Formula  Symmetry  Method  Remark  Result
Cd2Si2Sr  P-3m1  PBE+D3  doubtful: it includes the strain energy of another functional's geometry  formation energy from the elements -0.01 eV per atom
AlCu2GaO4  P2/m  SevenNet-l3i5+D3(BJ) (machine-learned potential)  -  volume per atom 10.5 Å^3/atom